Al5Si4C4N5 in P3m1, gap: HSE06, wavelength: 589, thickness: 500 | r²SCAN+rVV10 with independent particles and HSE06's gap | polarization-dependent absorption edge shift: 0.69 eV | linear absorption coefficient at a wavelength of 589 nm: 0.00 per μm | maximum theoretical power conversion efficiency (PCE) of a solar absorber layer 500 nm thick: 0.9 % | high-frequency dielectric constant ε∞ in the independent-particle approximation: 5.10
strontium zinc oxide (SrZnO2) in Pnma, gap: HSE06, wavelength: 589, thickness: 500 | r²SCAN with independent particles and HSE06's gap | polarization-dependent absorption edge shift: 0.24 eV | linear absorption coefficient at a wavelength of 589 nm: 0.00 per μm | maximum theoretical power conversion efficiency (PCE) of a solar absorber layer 500 nm thick: 0.1 % | high-frequency dielectric constant ε∞ in the independent-particle approximation: 3.60 | Abbe number Vd: 30.3